* YPd₂Ga₂ (space group #139): DFT (r2SCAN) reflectance at 450 nm 39 %, reflectance at 550 nm 64 %, reflectance at 633 nm 72 %, reflectance at 650 nm 73 %
* La2InSi2 (space group P4/mbm): DFT (r2SCAN) imaginary part of the interband dielectric function at 0.5 eV 28, imaginary part of the interband dielectric function at 0.75 eV 25, imaginary part of the interband dielectric function at 1 eV 28, imaginary part of the interband dielectric function at 1.25 eV 28, imaginary part of the interband dielectric function at 1.5 eV 30, imaginary part of the interband dielectric function at 2 eV 23
* MgCrON (space group #123): DFT (r2SCAN) mean atomic volume 9.2 Å³ per atom
* PbMnGe₂Cl₈ (space group #2): r²SCAN+U+rVV10 first-neighbor distance r(Ge–Cl) 2.36 Å, first-neighbor distance r(Mn–Cl) 2.48 Å, first-neighbor distance r(Pb–Cl) 2.86 Å
* AgCoIrO₆ (space group #163): r²SCAN+U first-neighbor distance r(Co–O) 1.87 Å, first-neighbor distance r(Ir–O) 1.90 Å, first-neighbor distance r(Ag–O) 2.24 Å
* K₂LiRuF₆ (space group #139): hybrid DFT (HSE06) largest absolute integrated magnetization in any Ru atomic sphere 0.65 μ_B
* C₂H₁₅MgNO₁₁S (space group #2): r²SCAN+rVV10 magnitude of C_Q(S) 0.911 MHz, frequency of the uppermost S NQR line 0.486 MHz
* Ba₂MgPt (space group #156): r²SCAN+rVV10 first-neighbor distance r(Mg–Pt) 2.69 Å, first-neighbor distance r(Ba–Pt) 3.10 Å